First-principles data

YScN2 [P4/mmm, No. 123]; PBEsol; energy of formation -1.90 eV per atom